r2SCAN+U gives Nd3Cu2Ti(PO4)(SO4)3(TeO3)4 (P1) a crystallographic density D_x of 4.87 g/cm³.

rev-vdW-DF2 gives Zr2TeI2 (P6_3/mmc) a crystallographic density D_x of 6.69 g/cm³, a formation energy with respect to competing phases of 8 meV per atom and a D(E_F) of 0.12 per eV per atom.